Computed values

SiH$_{3}$OC(CF$_{3}$)(CHC(CF$_{3}$)(O))* on Ir(211) | rev-vdW-DF2 (remark: some starts fell apart, so it may be short-lived) | longest C–F bond in the adsorbed species: 1.37 angstrom
BOC(CF3)(CHC(CF3)(O)) adsorbed on Ru(0001) | rev-vdW-DF2 | longest C–F bond in the adsorbed species: 1.38 angstrom